Crystal, Symmetry, Case, Theory, Remark, Surface energy γ [J/m2]
cubic intermetallic Y2PdIn, Fm-3m, (331) surface, r²SCAN, -, 1.01
tetragonal MgCdSn2P4 (magnesium cadmium tin phosphide), I-4, (211) surface, r²SCAN+rVV10, -, 0.90
2H-CuAlO2, P63/mmc, (10-10) surface, r²SCAN, -, 1.15
hexagonal intermetallic ZrBi, P63/mmc, (10-13) surface, r²SCAN, perhaps lowered by a distortion, 0.82